Simulation summary

[r2SCAN] Rh2ZrSi (Cmcm): elastic tensor component C44 = 59.0 GPa, elastic tensor component C55 = 109 GPa, elastic tensor component C66 = 99.3 GPa
[r2SCAN] Rh5Sn (Cmmm, #65): elastic tensor component C11 = 345 GPa, elastic tensor component C12 = 194 GPa, elastic tensor component C13 = 189 GPa, elastic tensor component C22 = 329 GPa, elastic tensor component C23 = 190 GPa, elastic tensor component C33 = 343 GPa
[r2SCAN+rVV10] C18H12N2NiS2 (P21/c, #14): elastic tensor component C44 = 16.8 GPa, elastic tensor component C55 = 4.4 GPa, elastic tensor component C66 = 7.4 GPa, elastic tensor component C15 = -0.1 GPa, elastic tensor component C25 = -0.8 GPa, elastic tensor component C35 = -1.6 GPa
[r2SCAN] NiRu3P8 (P2/m, #10): elastic tensor component C44 = 95.3 GPa, elastic tensor component C55 = 157 GPa, elastic tensor component C66 = 158 GPa, elastic tensor component C15 = 5.8 GPa, elastic tensor component C25 = -3.8 GPa, elastic tensor component C35 = -5.3 GPa